LiMgCd4Zn5InS12 (P2/m)
functional: HSE
calculated least direct gap: 2.72 eV
calculated band gap with spin-orbit coupling: 2.71 eV

ZnAl$_{2}$SiN$_{4}$ (No. 121)
functional: HSE
calculated least direct gap: 4.76 eV
density: 4.09 g/cm³

CsAlGeO4 (Pna21)
functional: HSE
calculated least direct gap: 5.72 eV

Y$_{2}$Ge$_{3}$S$_{3}$Br$_{3}$ (No. 162)
functional: HSE
calculated least direct gap: 0.87 eV
calculated band gap with spin-orbit coupling: 0.79 eV

Ba3NiNb2O9 (P-3m1)
functional: HSE
calculated least direct gap: 4.47 eV

AlHfTaO$_{6}$ (No. 102)
functional: r²SCAN
calculated least direct gap: 3.40 eV

AlNbCl$_{8}$ (No. 76)
functional: HSE
calculated least direct gap: 3.59 eV
calculated band gap with spin-orbit coupling: 3.56 eV

Ag$_{2}$CdSnTe$_{3}$S (No. 8)
functional: HSE
calculated least direct gap: 0.66 eV
calculated band gap with spin-orbit coupling: 0.54 eV

RbMgBi (No. 129)
functional: HSE
calculated least direct gap: 0.92 eV

GaSbO$_{4}$ (gallium antimonate) (No. 109)
functional: HSE
calculated least direct gap: 2.91 eV
calculated band gap with spin-orbit coupling: 2.91 eV

ordered BeTe$_{0.25}$Se$_{0.75}$ (No. 160)
functional: HSE
calculated least direct gap: 3.59 eV
calculated band gap with spin-orbit coupling: 2.00 eV

AlGeTe (No. 166)
functional: HSE
calculated least direct gap: 1.24 eV
calculated band gap with spin-orbit coupling: 1.18 eV

Ag$_{2}$GeBr$_{4}$ (No. 8)
functional: HSE
calculated least direct gap: 2.08 eV
density: 4.94 g/cm³
energy above competing phases: 71 meV/atom

Sr$_{2}$Ti$_{6}$O$_{13}$ (No. 12)
functional: r2SCAN+U+rVV10
calculated least direct gap: 0.84 eV

NaMn$_{5}$Al$_{4}$Si$_{5}$O$_{20}$(AsO$_{4}$) (No. 120)
functional: r2SCAN+U
calculated least direct gap: 3.89 eV
calculated band gap with spin-orbit coupling: 3.85 eV

Ti$_{6}$NbV$_{7}$S$_{26}$ (No. 147)
functional: HSE
calculated least direct gap: 0.42 eV

MnGeO$_{4}$ (No. 84)
functional: HSE
calculated least direct gap: 3.45 eV

CuBe$_{2}$GaTe$_{4}$ (No. 121)
functional: HSE
calculated least direct gap: 2.33 eV
calculated band gap with spin-orbit coupling: 1.35 eV

NaCl-type baria, NM calculation
functional: r2SCAN+rVV10
calculated least direct gap: 2.27 eV
observed: BaO (NaCl type, Fm-3m): smallest direct gap = 3.98 eV (single crystal, 2 K, direct gap at X point)

MgBe$_{2}$(PO$_{4}$)$_{2}$ (No. 14)
functional: r²SCAN
calculated least direct gap: 6.43 eV

Ba$_{12}$Zn$_{11}$Zr$_{2}$SnS$_{28}$ (No. 1)
functional: HSEsol
calculated least direct gap: 1.80 eV
density: 4.53 g/cm³

AgGe(NH$_{3}$)I$_{3}$ (No. 9)
functional: HSE
calculated least direct gap: 2.15 eV
density: 3.85 g/cm³
energy above competing phases: 50 meV/atom

LiZnAsO$_{4}$ (No. 62)
functional: HSE
calculated least direct gap: 4.81 eV
calculated band gap with spin-orbit coupling: 4.81 eV

NaInSe$_{2}$ (No. 166)
functional: HSE
calculated least direct gap: 2.11 eV
calculated band gap with spin-orbit coupling: 1.78 eV

Ca$_{3}$Al$_{3}$Ge$_{2}$TaO$_{14}$ (No. 150)
functional: HSE
calculated least direct gap: 6.13 eV
calculated band gap with spin-orbit coupling: 6.03 eV
density: 4.42 g/cm³
energy above competing phases: 26 meV/atom

BaLu2O4 (Pnma)
functional: HSE
calculated least direct gap: 4.69 eV

K2SeS4 (P-1)
functional: HSE06+D3
calculated least direct gap: 2.03 eV
calculated band gap with spin-orbit coupling: 2.03 eV
density: 2.51 g/cm³
energy above competing phases: 23 meV/atom

Sn$_{5}$(PO$_{4}$)$_{6}$ (No. 146)
functional: HSE
calculated least direct gap: 5.62 eV
calculated band gap with spin-orbit coupling: 5.29 eV

Na2Sn3ON2 (Cm)
functional: HSE
calculated least direct gap: 1.95 eV

CsAgTe (No. 51)
functional: HSE
calculated least direct gap: 2.25 eV
calculated band gap with spin-orbit coupling: 2.19 eV

Bi$_{2}$Mg$_{8}$Te$_{5}$ (No. 119)
functional: HSE
calculated least direct gap: 1.55 eV
calculated band gap with spin-orbit coupling: 0.98 eV

Hg(NO3)I (Pnma)
functional: HSE
calculated least direct gap: 3.69 eV
calculated band gap with spin-orbit coupling: 3.65 eV